DFT results

4H-SiC [P63mc], Fe-on-Si substitution, 4H polytype, hexagonal (h) Si site, charge -1, 5 unpaired electrons, no free-carrier scattering, 1e20 defects/cm³, averaged over directions | PBEsol (partly with r2SCAN force constants) + T-matrix and Boltzmann transport (remark: the same calculation in r2SCAN missed its lab check on dopants that give free carriers; the defect's scattering is probably a little low; leaves out scattering by the defect's spin or reorientation) | lattice thermal conductivity at 300 K (with only the defect's force-constant change): 307 W/(m K)